First-principles data

With optB88-vdW//r2SCAN+rVV10, we obtain for the reaction O-H* + RuCpEt(CO)2 → O-Ru(C5H5)(CO)2* + C2H6 (RuCpEt(CO)2 = dicarbonyl(cyclopentadienyl)(ethyl)ruthenium) at a full inhibitor layer of acetic acid (bound by AcOH + OH* → C2H3O2* + H2O; 3.4 per nm²), less one molecule per cell, on amorphous SiO2 with 4.1 OH per nm² (1.45 nm² cell) (remark: not checked against measurements; one patch of a glass that a learned potential made; the slab has a lower form) a transition-state energy (relative to the separated reactants) of 0.60 eV, an activation barrier (from the adsorbed state) of 1.52 eV, a shift of the transition-state energy by the inhibitor (inhibited less uninhibited surface, each at its best site) of 0.76 eV, a reaction energy (from the separated reactants to the adsorbed products) of -1.06 eV and a reaction energy (from the separated reactants to the separated products) of -0.65 eV.
With r2SCAN+rVV10, we obtain for the reaction [C5H4N]H* + Hf(NMe2)4 → [C5H4N]Hf(NMe2)3* + HNMe2 (Hf(NMe2)4 = tetrakis(dimethylamido)hafnium) at a full inhibitor layer of pyridine (bound by pyridine → C5H4N* + H*; 2.0 per nm²) on Mo native oxide, modeled as a-MoO₃ with 4.1 OH/nm² (1.46 nm² supercell) (remark: not checked against measurements; from a constrained structure, not a true saddle; its electronic state is in doubt; one patch of a glass that a learned potential made) a transition-state energy (relative to the separated reactants) of -0.94 eV and an activation barrier (from the adsorbed state) of 0.10 eV.